β-Sn (114)[1-10] symmetric tilt grain boundary / DFT (r2SCAN) (remark: r2SCAN puts another bulk phase lower; a lower structure may exist; may depend on the cell's size) / radius of the largest empty sphere, measured to the nearest atom center 2.63 Å
fluorite-type PtAl2 [Fm-3m] / PBEsol + Boltzmann transport with electron-phonon scattering (remark: the same calculation in r2SCAN missed its lab check) / electron-phonon resistivity ρ<sub>e</sub>-ph at T = 295 K 6.59 μΩ·cm / phonon-limited electron mean free path at 295 K, calculated as ρλ divided by the phonon-limited resistivity 12.4 nm
Al(N(CH<sub>3</sub>)<sub>2</sub>)3* + TiF<sub>4</sub>* → Al(N(CH<sub>3</sub>)<sub>2</sub>)3F* + TiF<sub>3</sub>* on the Al-terminated Al<sub>3</sub>Ti(110) surface / r2SCAN+rVV10//rev-vdW-DF2 (remark: the same calculation in rev-vdW-DF2 missed its lab check; only an estimate, as no saddle converged) / E<sub>a</sub> relative to separately adsorbed reactants 1.48 eV
methylated a-SiO<sub>2</sub> representing SiOCH, with surface densities of 2.8 nm⁻² for Si-CH<sub>3</sub> and 1.4 nm⁻² for OH, butyl(dimethylamino)dimethylsilane adsorbed, 1.45 nm² cell / transition-state theory on r2SCAN+rVV10 (remark: not checked against measurements; one patch of a glass that a learned potential made; the slab may have a lower form) / Arrhenius E<sub>des</sub> for intact molecular desorption at 250 °C 0.96 eV / log₁₀ of the Arrhenius prefactor for desorption of the intact molecule, in s⁻¹, at 250 °C 19.2 / log10 k<sub>des</sub> (k<sub>des</sub> in s⁻¹) for desorption of the intact molecule at 150 °C 7.8 / log10 k<sub>des</sub> (k<sub>des</sub> in s⁻¹) for desorption of the intact molecule at 250 °C 10.0 / log10 k<sub>des</sub> (k<sub>des</sub> in s⁻¹) for desorption of the intact molecule at 350 °C 11.4 / log10 k<sub>des</sub> (k<sub>des</sub> in s⁻¹) for desorption of the intact molecule at 450 °C 12.5